the reaction SiHCl3* → SiHCl2* + Cl* on Ni/Si-terminated NiSi(111) precovered with 7.8 Ni per nm² (1.16 nm² cell) was studied in r2SCAN+rVV10//rev-vdW-DF2 (remark: the same calculation in rev-vdW-DF2 missed its lab check on clean surfaces' barriers; only an estimate, as no saddle converged), where its TS energy vs. gas-phase reactant equals -1.76 eV.
An F atom (bonded to Nb; F-Nb 1.84 Å; one of 3 alike) of gaseous niobium pentafluoride (NbF5) (molecule in isolation) was studied in all-electron r2SCAN ΔSCF on r2SCAN+rVV10 geometries (remark: its lab check passed, but lacked some of these elements), where its E_B(F 1s) − E_B(F 1s, F bonded to H in HF gas) equals -1.02 eV.
Within r2SCAN-D4//ωB97X-D3(BJ), the insertion MoBr4(g) + SiF2(g) → Mo(SiBrF2)Br3(g) (remark: the same calculation in ωB97M-V missed its lab check on transition metals' reaction enthalpies) is found to have a reaction enthalpy ΔH_r (298 K) of -149.8 kJ mol⁻¹.
Within PBEsol on HSE06 geometries, Si_Y in cubic Y2O3 (charge 0, spin 1/2, on the Y site with 6 O at a mean 2.28 Å, about C1 symmetry, nucleus: Si with 4 O at 1.66 to 1.69 Å, part of the defect, 3.77 Å from the atom with the most spin) (remark: this charge is never the stable one) is found to have a net spin within the atom's Voronoi cell of 0.006 electrons.
Within rev-vdW-DF2, an ordered monolayer of the carboxylic acid C13H23F3O2 (R-COOH → RCOO* + ½ H2, R = 12,12,12-trifluorododecyl) on clean Au(111) (areal density 3.43 nm⁻², 1-molecule supercell) (remark: not checked against measurements; without the herringbone reconstruction) is found to have a reaction energy per molecule relative to the uncoated surface and gas-phase molecules (negative = favorable) of -0.69 eV, a ΔE_rxn per unit area (vs uncoated surface + gas, negative if exothermic) of -2.4 eV/nm² and a bare-substrate work function of 5.46 eV.
An O atom (bonded to 1 In, 1 Ga and 1 Zn; to 2 In, 1 Ga and 1 Zn without the defect; 2.29 Å from the defect) at an O vacancy with one H 3.3 Å away (charge -1; as H on metal; the missing O was bonded to 2 Ga and 1 Zn; the metals nearest to the vacant site are Ga at 1.6 Å, In at 2.0 Å, Ga at 2.2 Å, Zn at 3.3 Å and In at 3.7 Å) in amorphous 10:1:1 indium-gallium-zinc oxide was studied in r2SCAN (remark: not checked against measurements; a learned potential made the glass; it may ionize in a larger cell; metals trap two of the electrons, and in HSE06 such forms are almost never as stable as charge +1; includes a lasting rearrangement of the glass; without the cell's charged background, about 0.2 eV higher per unit of positive charge; with the core hole its sign may differ), where its initial-state ΔBE(O 1s) vs. the O mean in the defect-free film equals 0.08 eV and its O 1s binding energy shift in the initial-state approximation, relative to the same atom without the defect equals 0.15 eV.
Within harmonic transition-state theory on RPBE//rev-vdW-DF2, the reaction MoO2(acac)2* → MoO2(acac)* + acac* on Mo(110) precovered with 4.6 O per nm² (1.75 nm² cell, acac: acetylacetonate) (remark: DFT didn't follow the whole path; may be too fast, as any rise to the separated fragments isn't counted; further bonds break past the saddle) is found to have a log₁₀ of the forward rate constant k_f (s⁻¹) at 200 °C of 4.8, a log₁₀ of the forward rate constant k_f (s⁻¹) at 300 °C of 6.3, a log₁₀ of the forward rate constant k_f (s⁻¹) at 400 °C of 7.3 and a log10 of the unblocked reaction probability per gas-surface encounter at 300 °C (no blocking by the layer) of 0.0.
The (Pt_Si + Na_i) complex in c-Si (charge 0, spin 1/2, about C1 symmetry, nucleus: Si with 4 Si at 2.35 to 2.36 Å, 5.93 Å from the atom with the most spin) was studied in HSE06 (remark: the ground state is unsure; the isotropic part lacks core polarization), where its isotropic part of the ²⁹Si hyperfine tensor equals -21.6 MHz and its anisotropic part b of the silicon-29 hyperfine interaction (where A∥ = a + 2b) equals -3.76 MHz.